First-principles data

We ran r2SCAN on ordered SrBiCuS₂Te₀.₅Se₀.₅ (Amm2) (remark: doubtful: the cell and its end members may not have kept one structure) and found that its mixing energy relative to SrBiCuS₂Se and SrBiCuS₂Te in the Cmcm structure is 5.532 meV atom⁻¹.